Relaxed structures from a DFT study of Al on Sn's site next to Sb on Sn's site in SnO2 (P42/mnm)

They can include metastable forms and reference structures, such as a clean host or a free molecule. Learned potentials proposed many of the starting structures, and made any amorphous part.

A periodic cell (AlO80SbSn38, charge +1, net moment 1 μB), relaxed in HSE06:
120
Lattice="9.5091 -4.7546 -6.3757 -4.7546 -9.5091 6.3757 -9.5091 4.7546 -6.3757" pbc="T T T"
O 0.921 -0.914 -11.153
O -3.268 1.439 -9.551
O 1.422 -3.298 -9.547
O -1.442 -1.432 -9.549
O -3.832 -5.655 -7.979
O -0.937 -3.841 -7.976
O 3.847 -3.846 -7.971
Sn -2.362 -2.371 -7.973
Sn 2.383 -2.408 -7.967
O -3.818 -0.925 -7.964
O -5.676 0.915 -7.977
O 0.917 -0.886 -7.9
Sn -4.74 -9.491 -6.383
O -3.296 -8.037 -6.403
O -1.471 -6.215 -6.404
O 3.306 -6.228 -6.375
Sn -0.018 -4.77 -6.38
Sn 4.769 -4.765 -6.377
Sn -4.737 -4.745 -6.364
O -3.268 -3.268 -6.371
O 1.452 -3.319 -6.379
O 6.226 -3.305 -6.378
O -6.211 -1.455 -6.377
O -1.388 -1.396 -6.383
Sn -4.763 0 -6.377
O -8.079 1.437 -6.382
O -3.299 1.467 -6.386
O -5.666 -8.577 -4.777
O -0.93 -8.587 -4.779
O 3.866 -8.613 -4.781
Sn -7.13 -7.126 -4.781
Sn -2.376 -7.133 -4.786
Sn 2.367 -7.133 -4.782
Sn 7.158 -7.108 -4.784
O -3.82 -5.671 -4.783
O 0.905 -5.688 -4.78
O 5.688 -5.682 -4.778
O -5.663 -3.828 -4.781
O -0.924 -3.827 -4.787
O 3.846 -3.848 -4.781
Sn -7.133 -2.378 -4.781
Sn -2.349 -2.352 -4.773
Sn 2.387 -2.407 -4.788
O -8.574 -0.912 -4.781
O -3.808 -0.906 -4.79
O 0.894 -0.926 -4.846
O -5.67 0.923 -4.776
Sn -7.159 2.352 -4.782
O -11.006 -1.495 -3.309
O -1.486 -10.965 -3.18
Sn -4.739 -9.491 -3.19
Sn -0.02 -9.51 -3.181
O 1.467 -8.073 -3.189
O 6.226 -8.069 -3.207
O -3.301 -8.044 -3.155
O -6.189 -6.222 -3.177
O -1.475 -6.217 -3.166
O 3.304 -6.226 -3.188
Sn -4.737 -4.75 -3.198
Sn -0.02 -4.764 -3.186
Sn 4.764 -4.762 -3.184
Sn -9.537 -4.742 -3.204
O -8.06 -3.3 -3.194
O -3.283 -3.286 -3.188
O 1.436 -3.301 -3.196
O -6.207 -1.457 -3.188
O -1.42 -1.432 -3.189
Sn -9.553 -0.039 -3.201
Sn -4.746 -0.01 -3.19
O -3.275 1.453 -3.191
Sn 4.731 -9.465 -3.143
Sn -11.893 -2.372 -1.671
Sn 2.386 -11.876 -1.593
O 0.923 -10.429 -1.596
O -0.934 -8.589 -1.58
O 3.831 -8.569 -1.567
Sn -7.143 -7.105 -1.591
Sn 2.358 -7.125 -1.588
O -8.599 -5.667 -1.6
O -3.837 -5.671 -1.579
O 0.885 -5.698 -1.587
O -0.945 -3.859 -1.581
O -10.445 -3.832 -1.605
O -5.685 -3.821 -1.623
Sn -7.151 -2.37 -1.601
Sn -2.356 -2.371 -1.597
Sn 2.362 -2.392 -1.591
O -8.614 -0.935 -1.602
O -3.82 -0.931 -1.595
O 0.934 -0.904 -1.607
O -5.635 -8.581 -1.52
Sn -2.378 -7.126 -1.526
O -1.458 -10.984 -0.002
O 3.309 -10.956 0
Sb -4.716 -9.474 0.012
Sn -0.012 -9.505 0.013
O 1.453 -8.057 0.005
O -10.979 -6.223 0.003
O -6.181 -6.206 0.019
Sn -9.534 -4.753 -0.006
Sn -0.048 -4.803 0.017
Sn -4.781 -4.708 -0.047
O -8.045 -3.317 0.001
O -3.284 -3.319 0.017
O -1.449 -1.439 -0.008
O -3.312 -8.075 0.1
O -1.522 -6.272 0.131
O -5.677 -8.61 1.529
O 0.916 -10.438 1.599
O -0.956 -8.586 1.586
Al -2.244 -7.263 1.613
Sn -7.162 -7.121 1.587
O -3.744 -5.778 1.591
O -8.602 -5.673 1.595
O -0.92 -3.813 1.594
O -3.27 -8.024 3.057
O -1.481 -10.97 3.178
Sn -4.71 -9.468 3.181
O -6.162 -6.224 3.153
O -5.651 -8.56 4.764

A periodic cell (AlO80SbSn38), relaxed in HSE06:
120
Lattice="9.5091 -4.7546 -6.3757 -4.7546 -9.5091 6.3757 -9.5091 4.7546 -6.3757" pbc="T T T"
O 0.877 -0.88 -11.179
O 1.436 -3.297 -9.57
O -1.411 -1.405 -9.566
Sb 0 0.001 -9.636
O -3.287 1.454 -9.566
O 0.893 -0.897 -8.06
O -3.827 -5.666 -7.969
O -0.933 -3.824 -7.975
O 3.83 -3.833 -7.971
Sn -2.389 -2.37 -7.969
Sn 2.373 -2.391 -7.981
O -3.834 -0.908 -7.974
O -5.691 0.946 -7.972
O -3.366 -8.12 -6.368
O -1.474 -6.235 -6.382
O 3.3 -6.208 -6.376
Sn -4.752 -4.753 -6.375
Sn -0.023 -4.764 -6.38
Sn 4.759 -4.748 -6.374
O -3.297 -3.29 -6.373
O 1.421 -3.279 -6.389
O 6.206 -3.289 -6.364
O -6.218 -1.444 -6.378
O -1.451 -1.445 -6.387
Sn -4.768 0.025 -6.38
Sn 0 0.001 -6.371
O -8.053 1.442 -6.365
O -3.267 1.446 -6.389
O -5.632 -8.628 -4.803
O -0.928 -8.606 -4.774
O 3.842 -8.587 -4.786
Sn -2.418 -7.181 -4.819
Sn -7.106 -7.148 -4.784
Sn 2.377 -7.131 -4.784
Sn 7.172 -7.082 -4.819
O -3.831 -5.68 -4.78
O 0.912 -5.676 -4.786
O 5.682 -5.657 -4.774
O -5.662 -3.82 -4.78
O -0.938 -3.839 -4.785
O 3.816 -3.825 -4.787
Sn -7.132 -2.377 -4.782
Sn -2.382 -2.368 -4.775
Sn 2.354 -2.374 -4.78
O -8.601 -0.933 -4.779
O -3.835 -0.912 -4.792
O 0.91 -0.915 -4.77
O -5.676 0.939 -4.776
Sn -7.158 2.394 -4.784
O -1.468 -10.962 -3.191
Sn 0.017 -9.528 -3.186
Sn 4.775 -9.495 -3.192
O -3.343 -8.103 -3.191
O 1.462 -8.06 -3.191
O 6.241 -8.014 -3.211
O -6.19 -6.211 -3.194
O -1.487 -6.248 -3.211
O 3.293 -6.203 -3.191
Sn -9.515 -4.76 -3.191
Sn -0.021 -4.767 -3.191
Sn -4.734 -4.738 -3.187
Sn 4.738 -4.735 -3.186
O -8.053 -3.302 -3.187
O -3.285 -3.277 -3.168
O 1.429 -3.292 -3.182
O -10.979 -1.476 -3.168
O -6.211 -1.452 -3.187
O -1.448 -1.445 -3.193
Sn -9.53 -0.016 -3.187
Sn -4.749 0.006 -3.191
O -3.276 1.447 -3.185
Sn 0 0.001 -3.115
O -5.648 -8.611 -1.684
Sn 2.427 -11.925 -1.583
O 0.936 -10.455 -1.596
O -0.921 -8.6 -1.599
O 3.853 -8.57 -1.6
Sn -7.128 -7.117 -1.606
Sn -2.366 -7.138 -1.593
Sn 2.377 -7.131 -1.595
O -8.585 -5.675 -1.595
O -3.821 -5.684 -1.599
O 0.902 -5.692 -1.6
O -10.437 -3.847 -1.592
O -5.672 -3.836 -1.592
O -0.928 -3.842 -1.594
Sn -11.934 -2.428 -1.57
Sn -7.132 -2.377 -1.594
Sn -2.33 -2.325 -1.57
Sn 2.327 -2.337 -1.583
O -8.592 -0.918 -1.592
O -3.827 -0.906 -1.591
O 0.888 -0.892 -1.49
O -1.488 -10.954 -0.014
O 3.298 -10.95 0.011
Sn 0.013 -9.533 -0.004
O -3.304 -8.063 -0.012
O 1.464 -8.064 -0.002
O -10.961 -6.219 0.012
O -6.176 -6.229 -0.013
O -1.458 -6.218 0.003
Sn -9.513 -4.76 0.002
Sn -0.002 -4.756 0.001
Sn -4.731 -4.744 -0.004
O -8.055 -3.301 0
O -3.281 -3.274 -0.006
O -1.389 -1.388 0.007
Al 0 0.001 -0.026
O 0.922 -10.447 1.599
O -5.664 -8.593 1.605
O -0.92 -8.596 1.583
Sn -7.109 -7.134 1.596
Sn -2.373 -7.14 1.601
O -8.571 -5.683 1.589
O -3.817 -5.669 1.591
O -0.923 -3.828 1.596
O -1.479 -10.955 3.19
O -3.307 -8.063 3.183
O -6.184 -6.216 3.193
O -5.642 -8.616 4.886

A periodic cell (AlO80SbSn38, charge +1, net moment 1 μB), relaxed in DD-r2SCAN (24.3% exact exchange):
120
Lattice="9.4416 -4.7208 -6.343 -4.7208 -9.4416 6.343 -9.4416 4.7208 -6.343" pbc="T T T"
O 0.916 -0.908 -11.095
O 1.409 -3.274 -9.497
O -1.431 -1.418 -9.498
O -3.246 1.427 -9.501
O -3.804 -5.615 -7.938
O -0.933 -3.809 -7.935
O 3.816 -3.815 -7.929
Sn -2.347 -2.353 -7.932
Sn 2.364 -2.388 -7.926
O -3.791 -0.919 -7.923
O 0.911 -0.88 -7.857
O -5.639 0.912 -7.935
O -3.275 -7.98 -6.37
O -1.46 -6.168 -6.37
O -3.278 1.455 -6.352
Sn -4.706 -9.422 -6.349
O 3.284 -6.18 -6.341
Sn -4.703 -4.71 -6.33
Sn -0.018 -4.734 -6.346
Sn 4.733 -4.728 -6.343
O 1.438 -3.294 -6.345
O 6.18 -3.283 -6.345
O -3.248 -3.245 -6.337
O -6.165 -1.441 -6.343
O -1.378 -1.382 -6.35
Sn -4.729 0.003 -6.344
O -8.024 1.426 -6.348
O -5.628 -8.513 -4.752
O -0.925 -8.523 -4.754
O 3.834 -8.547 -4.756
Sn -7.079 -7.074 -4.756
Sn -2.359 -7.081 -4.761
Sn 2.35 -7.081 -4.757
Sn 7.107 -7.055 -4.759
O -3.791 -5.631 -4.757
O 0.9 -5.647 -4.755
O 5.648 -5.641 -4.753
O -5.625 -3.798 -4.756
O -0.92 -3.795 -4.762
O 3.815 -3.817 -4.756
Sn -7.083 -2.36 -4.756
Sn 2.368 -2.386 -4.763
O -8.51 -0.904 -4.756
O -3.779 -0.899 -4.765
O 0.888 -0.92 -4.822
O -5.632 0.92 -4.751
Sn -7.108 2.337 -4.757
Sn -2.334 -2.334 -4.748
O -10.924 -1.481 -3.289
O -1.474 -10.883 -3.163
Sn -4.706 -9.422 -3.173
Sn -0.021 -9.441 -3.164
O 1.454 -8.016 -3.172
O 6.179 -8.013 -3.191
O -6.142 -6.175 -3.159
O 3.282 -6.179 -3.171
Sn -9.469 -4.708 -3.186
Sn -4.703 -4.716 -3.181
Sn -0.02 -4.727 -3.169
Sn 4.729 -4.726 -3.167
O -8.006 -3.277 -3.177
O -3.262 -3.263 -3.171
O 1.423 -3.276 -3.18
O -6.161 -1.443 -3.171
O -1.408 -1.418 -3.173
Sn -9.485 -0.037 -3.184
Sn -4.713 -0.007 -3.172
O -3.254 1.441 -3.174
Sn 4.693 -9.393 -3.123
O -3.28 -7.987 -3.137
O -1.463 -6.168 -3.149
Sn -11.809 -2.353 -1.663
Sn 2.369 -11.791 -1.584
O 0.919 -10.356 -1.588
O -0.93 -8.525 -1.571
O 3.8 -8.504 -1.556
Sn -7.09 -7.055 -1.582
Sn 2.339 -7.071 -1.578
O 0.881 -5.656 -1.578
O -8.535 -5.629 -1.591
O -3.809 -5.63 -1.569
O -10.373 -3.802 -1.595
O -5.648 -3.789 -1.617
O -0.94 -3.828 -1.572
Sn -7.102 -2.351 -1.593
Sn -2.34 -2.352 -1.588
Sn 2.345 -2.373 -1.582
O -8.551 -0.927 -1.593
O -3.792 -0.925 -1.586
O 0.929 -0.898 -1.598
O -5.597 -8.517 -1.51
Sn -2.361 -7.072 -1.516
O -1.446 -10.902 -0.002
O 3.288 -10.875 0
Sb -4.684 -9.406 0.013
Sn -0.012 -9.437 0.013
O 1.44 -8 0.006
O -10.899 -6.175 0.004
O -6.134 -6.16 0.021
Sn -0.048 -4.767 0.018
Sn -9.467 -4.718 -0.005
Sn -4.752 -4.668 -0.049
O -7.989 -3.294 0.002
O -3.264 -3.296 0.019
O -1.437 -1.424 -0.007
O -3.291 -8.018 0.099
O -1.506 -6.223 0.13
O -5.638 -8.545 1.521
O 0.912 -10.365 1.592
O -0.949 -8.524 1.578
Al -2.223 -7.21 1.606
Sn -7.111 -7.071 1.579
O -3.719 -5.734 1.582
O -8.539 -5.633 1.587
O -0.916 -3.782 1.587
O -3.249 -7.968 3.043
O -6.116 -6.178 3.137
O -1.47 -10.889 3.163
Sn -4.677 -9.4 3.166
O -5.613 -8.496 4.74

A periodic cell (AlO80SbSn38), relaxed in DD-r2SCAN (24.3% exact exchange):
120
Lattice="9.4416 -4.7208 -6.343 -4.7208 -9.4416 6.343 -9.4416 4.7208 -6.343" pbc="T T T"
O 0.874 -0.877 -11.116
Sb 0.001 0 -9.585
O 1.424 -3.276 -9.52
O -1.399 -1.394 -9.515
O -3.265 1.442 -9.516
O 0.889 -0.893 -8.019
O -3.798 -5.629 -7.928
O -0.928 -3.795 -7.933
O 3.801 -3.804 -7.929
Sn -2.372 -2.354 -7.927
Sn 2.355 -2.374 -7.939
O -3.804 -0.903 -7.933
O -5.652 0.941 -7.93
O 1.41 -3.258 -6.355
O -1.438 -1.434 -6.355
O -3.244 1.433 -6.356
O -3.344 -8.066 -6.334
O -1.461 -6.189 -6.348
O 3.279 -6.162 -6.342
Sn -4.718 -4.719 -6.341
Sn -0.023 -4.731 -6.346
Sn 4.725 -4.715 -6.34
O -3.275 -3.27 -6.339
O 6.16 -3.268 -6.33
O -6.172 -1.432 -6.344
Sn -4.733 0.024 -6.346
Sn 0.001 0 -6.338
O -7.996 1.429 -6.331
O -5.594 -8.565 -4.773
O 3.813 -8.524 -4.761
Sn -7.055 -7.098 -4.759
Sn -2.4 -7.131 -4.793
Sn 2.361 -7.081 -4.759
Sn 7.122 -7.032 -4.793
O -3.802 -5.643 -4.754
O 0.908 -5.638 -4.761
O -5.623 -3.791 -4.754
O -0.932 -3.81 -4.76
O 3.788 -3.797 -4.762
Sn -7.081 -2.36 -4.757
Sn -2.364 -2.352 -4.75
Sn 2.338 -2.358 -4.755
O -8.538 -0.929 -4.754
O -3.805 -0.907 -4.767
O -5.638 0.934 -4.751
Sn -7.106 2.377 -4.759
O -0.923 -8.543 -4.748
O 5.644 -5.619 -4.748
O 0.906 -0.911 -4.745
O -1.455 -10.883 -3.173
Sn 0.017 -9.461 -3.169
Sn 4.742 -9.428 -3.175
O -3.321 -8.048 -3.172
O 1.45 -8.005 -3.173
O 6.195 -7.961 -3.194
O -6.144 -6.166 -3.177
O -1.473 -6.202 -3.194
O 3.272 -6.157 -3.173
Sn -9.446 -4.726 -3.174
Sn -4.7 -4.704 -3.17
Sn -0.021 -4.734 -3.175
Sn 4.705 -4.702 -3.169
O -7.997 -3.281 -3.17
O -3.263 -3.256 -3.15
O 1.418 -3.272 -3.165
O -10.899 -1.464 -3.15
O -6.164 -1.44 -3.17
O -1.435 -1.434 -3.177
Sn -9.462 -0.016 -3.17
Sn -4.715 0.006 -3.174
O -3.254 1.435 -3.169
Sn 0.001 0 -3.1
O -5.609 -8.549 -1.676
Sn 2.408 -11.839 -1.574
O 0.932 -10.383 -1.587
O -0.916 -8.538 -1.59
O 3.824 -8.508 -1.591
Sn -7.075 -7.068 -1.596
Sn -2.348 -7.088 -1.584
Sn 2.361 -7.081 -1.586
O 0.898 -5.654 -1.591
O -8.521 -5.637 -1.586
O -3.792 -5.647 -1.59
O -10.365 -3.818 -1.583
O -5.634 -3.807 -1.583
O -0.922 -3.813 -1.585
Sn -11.85 -2.412 -1.562
Sn -7.081 -2.36 -1.585
Sn -2.312 -2.308 -1.562
Sn 2.313 -2.323 -1.574
O -8.528 -0.914 -1.582
O -3.797 -0.902 -1.583
O 0.885 -0.889 -1.484
O -1.476 -10.875 -0.013
O 3.277 -10.871 0.012
Sn 0.013 -9.465 -0.003
O -3.282 -8.008 -0.011
O 1.452 -8.01 -0.001
O -10.88 -6.174 0.013
O -6.129 -6.184 -0.012
O -1.445 -6.172 0.004
Sn -9.445 -4.727 0.003
Sn -4.697 -4.71 -0.003
Sn -0.002 -4.722 0.002
O -7.999 -3.279 0.001
O -3.259 -3.252 -0.005
O -1.375 -1.376 0.009
Al 0 0 -0.026
O 0.918 -10.375 1.592
O -5.625 -8.53 1.597
O -0.915 -8.534 1.576
Sn -7.058 -7.084 1.589
Sn -2.355 -7.09 1.593
O -8.508 -5.645 1.581
O -3.787 -5.632 1.583
O -0.918 -3.799 1.589
O -1.465 -10.877 3.174
O -3.284 -8.008 3.166
O -6.138 -6.17 3.178
O -5.605 -8.552 4.859

A periodic cell (AlO80SbSn38, charge +1, net moment 1 μB), relaxed in HSEsol:
120
Lattice="9.4363 -4.7181 -6.3447 -4.7181 -9.4363 6.3447 -9.4363 4.7181 -6.3447" pbc="T T T"
O 0.914 -0.906 -11.098
O 1.409 -3.271 -9.5
O -1.431 -1.417 -9.5
O -3.244 1.428 -9.504
O -3.801 -5.612 -7.938
O -0.93 -3.809 -7.936
O 3.815 -3.814 -7.931
Sn -2.345 -2.352 -7.934
Sn 2.364 -2.386 -7.928
O -3.789 -0.918 -7.925
O 0.911 -0.878 -7.861
O -5.634 0.911 -7.937
Sn -4.704 -9.416 -6.351
O -3.272 -7.974 -6.371
O -1.459 -6.166 -6.372
O -1.378 -1.384 -6.352
O -8.018 1.426 -6.351
O -3.276 1.456 -6.355
O 3.282 -6.178 -6.343
Sn -4.701 -4.706 -6.333
Sn -0.017 -4.732 -6.348
Sn 4.731 -4.726 -6.345
O 1.439 -3.291 -6.347
O 6.177 -3.279 -6.346
O -3.246 -3.243 -6.339
O -6.162 -1.443 -6.345
Sn -4.727 0.002 -6.345
O -5.624 -8.508 -4.753
O -0.924 -8.519 -4.755
O 3.836 -8.545 -4.757
Sn -7.076 -7.069 -4.757
Sn -2.358 -7.077 -4.762
Sn 2.351 -7.08 -4.758
Sn 7.104 -7.051 -4.76
O -3.79 -5.626 -4.758
O 0.9 -5.644 -4.756
O 5.644 -5.637 -4.754
O -5.622 -3.796 -4.757
O -0.917 -3.795 -4.763
O 3.815 -3.815 -4.757
Sn -7.079 -2.358 -4.757
Sn 2.367 -2.385 -4.764
O -8.506 -0.903 -4.757
O -3.777 -0.897 -4.766
O 0.887 -0.918 -4.821
O -5.628 0.918 -4.752
Sn -7.105 2.335 -4.758
Sn -2.332 -2.334 -4.749
O -10.925 -1.476 -3.292
O -1.475 -10.877 -3.165
Sn -4.704 -9.416 -3.174
Sn -0.021 -9.435 -3.165
O 1.455 -8.011 -3.173
O 6.18 -8.007 -3.192
O -6.14 -6.172 -3.161
O -1.462 -6.166 -3.15
O 3.28 -6.177 -3.172
Sn -9.467 -4.702 -3.189
Sn -4.701 -4.712 -3.18
Sn -0.018 -4.726 -3.17
Sn 4.727 -4.724 -3.168
O -8 -3.275 -3.177
O -3.26 -3.26 -3.172
O 1.423 -3.274 -3.18
O -6.158 -1.444 -3.172
O -1.409 -1.419 -3.173
Sn -9.479 -0.036 -3.185
Sn -4.71 -0.008 -3.173
O -3.253 1.442 -3.174
Sn 4.7 -9.397 -3.13
O -3.276 -7.981 -3.139
Sn -11.803 -2.351 -1.661
Sn 2.367 -11.783 -1.584
O 0.915 -10.348 -1.587
O -0.929 -8.519 -1.571
O 3.802 -8.503 -1.562
Sn 2.341 -7.07 -1.58
Sn -7.088 -7.049 -1.583
O 0.879 -5.655 -1.578
O -8.534 -5.623 -1.593
O -3.807 -5.628 -1.572
O -10.367 -3.799 -1.596
O -5.641 -3.791 -1.611
O -0.938 -3.827 -1.573
Sn -7.095 -2.352 -1.592
Sn -2.338 -2.352 -1.588
Sn 2.344 -2.371 -1.583
O -8.547 -0.928 -1.594
O -3.791 -0.923 -1.586
O 0.928 -0.895 -1.598
O -5.594 -8.512 -1.512
Sn -2.36 -7.068 -1.519
O -1.448 -10.895 -0.002
O 3.284 -10.869 0
Sb -4.682 -9.401 0.013
Sn -0.014 -9.429 0.015
O 1.441 -7.995 0.006
O -10.894 -6.172 0.004
O -6.132 -6.16 0.02
Sn -0.047 -4.763 0.018
Sn -9.462 -4.715 -0.005
Sn -4.739 -4.675 -0.042
O -7.984 -3.292 0.002
O -3.257 -3.294 0.019
O -1.437 -1.424 -0.008
O -3.289 -8.008 0.101
O -1.513 -6.215 0.131
O -5.638 -8.544 1.523
O 0.908 -10.357 1.593
O -0.953 -8.513 1.579
Al -2.238 -7.197 1.604
Sn -7.108 -7.067 1.58
O -3.711 -5.738 1.584
O -8.536 -5.629 1.588
O -0.909 -3.777 1.587
O -3.251 -7.958 3.044
O -6.113 -6.178 3.138
O -1.471 -10.881 3.163
Sn -4.677 -9.395 3.167
O -5.61 -8.492 4.742

A periodic cell (AlO80SbSn38), relaxed in HSEsol:
120
Lattice="9.4363 -4.7181 -6.3447 -4.7181 -9.4363 6.3447 -9.4363 4.7181 -6.3447" pbc="T T T"
O 0.872 -0.875 -11.124
Sb 0.001 0 -9.587
O 1.422 -3.272 -9.523
O -1.401 -1.395 -9.518
O -3.261 1.441 -9.519
O 0.888 -0.892 -8.019
O -3.796 -5.624 -7.93
O -0.927 -3.794 -7.935
O 3.799 -3.803 -7.931
Sn -2.371 -2.353 -7.929
Sn 2.354 -2.373 -7.941
O -3.803 -0.902 -7.935
O -5.648 0.941 -7.933
O -1.461 -6.187 -6.35
O 1.409 -3.254 -6.356
O -1.439 -1.434 -6.356
O -3.241 1.433 -6.357
O -3.342 -8.061 -6.336
O 3.277 -6.16 -6.344
Sn -4.715 -4.717 -6.343
Sn -0.023 -4.728 -6.348
Sn 4.723 -4.712 -6.342
O -3.272 -3.267 -6.341
O 6.157 -3.264 -6.332
O -6.17 -1.431 -6.346
Sn -4.731 0.025 -6.348
Sn 0.001 0 -6.339
O -7.99 1.429 -6.333
O -5.589 -8.561 -4.78
O 3.812 -8.521 -4.762
Sn -7.05 -7.094 -4.76
Sn -2.398 -7.127 -4.794
Sn 2.36 -7.077 -4.76
Sn 7.118 -7.028 -4.794
O -3.8 -5.638 -4.756
O 0.907 -5.634 -4.762
O -5.619 -3.79 -4.755
O -0.931 -3.809 -4.761
O 3.786 -3.796 -4.763
Sn -7.077 -2.359 -4.758
Sn -2.363 -2.35 -4.751
Sn 2.336 -2.356 -4.756
O -8.535 -0.928 -4.755
O -3.804 -0.906 -4.768
O -5.634 0.933 -4.752
Sn -7.103 2.376 -4.76
O -0.921 -8.54 -4.75
O 5.64 -5.615 -4.749
O 0.904 -0.909 -4.746
O -1.456 -10.877 -3.174
Sn 0.017 -9.456 -3.17
Sn 4.74 -9.423 -3.175
O -3.316 -8.041 -3.173
O 1.45 -8 -3.174
O 6.192 -7.955 -3.196
O -6.14 -6.164 -3.178
O -1.473 -6.2 -3.196
O 3.269 -6.155 -3.174
Sn -9.441 -4.724 -3.175
Sn -4.696 -4.702 -3.171
Sn -0.021 -4.732 -3.175
Sn 4.702 -4.699 -3.17
O -7.992 -3.278 -3.171
O -3.26 -3.253 -3.15
O 1.417 -3.269 -3.166
O -10.894 -1.465 -3.151
O -6.161 -1.44 -3.171
O -1.436 -1.434 -3.177
Sn -9.457 -0.017 -3.171
Sn -4.712 0.006 -3.175
O -3.251 1.435 -3.17
Sn 0.001 0 -3.1
O -5.605 -8.544 -1.674
Sn 2.408 -11.833 -1.575
O 0.931 -10.377 -1.588
O -0.914 -8.535 -1.59
O 3.824 -8.503 -1.591
Sn -7.071 -7.063 -1.597
Sn -2.346 -7.084 -1.585
Sn 2.36 -7.077 -1.587
O 0.895 -5.651 -1.591
O -8.516 -5.633 -1.586
O -3.79 -5.642 -1.59
O -10.358 -3.818 -1.583
O -5.63 -3.807 -1.583
O -0.921 -3.812 -1.585
Sn -11.844 -2.412 -1.561
Sn -7.077 -2.359 -1.586
Sn -2.31 -2.306 -1.561
Sn 2.311 -2.321 -1.575
O -8.524 -0.911 -1.583
O -3.795 -0.9 -1.583
O 0.883 -0.887 -1.483
O -1.476 -10.87 -0.012
O 3.273 -10.865 0.012
Sn 0.014 -9.461 -0.003
O -3.279 -8.002 -0.011
O 1.453 -8.005 -0.001
O -10.874 -6.172 0.012
O -6.126 -6.182 -0.012
O -1.445 -6.169 0.004
Sn -9.44 -4.724 0.003
Sn -4.694 -4.708 -0.003
Sn -0.002 -4.72 0.002
O -7.994 -3.276 0.001
O -3.256 -3.249 -0.005
O -1.375 -1.375 0.009
Al 0.001 0 -0.024
O 0.917 -10.369 1.593
O -5.621 -8.527 1.599
O -0.913 -8.531 1.576
Sn -7.053 -7.08 1.589
Sn -2.354 -7.086 1.593
O -8.503 -5.641 1.582
O -3.786 -5.627 1.584
O -0.917 -3.798 1.589
O -1.466 -10.872 3.175
O -3.282 -8.003 3.167
O -6.135 -6.167 3.179
O -5.6 -8.549 4.862
